Computed values

With r²SCAN, we obtain for a sheet of GeSb2STe3 (-1.6% uniaxial strain along a shortest lattice vector) (remark: doubtful) an electron affinity of 4.00 eV.
Calculations on H12CuSnN2O6 (P-1) with r2SCAN+D3(BJ) yield a net magnetic moment of 0.05 μB per atom.
Calculations on MgAlCH (P4/mmm) with PBE+D3 yield a lowest optical phonon at the zone centre (negative if imaginary) of 185.5 cm⁻¹.
Calculations on Ba2CaTi3O9 (P-3m1) with r²SCAN yield a formation energy of -3.39 eV per atom.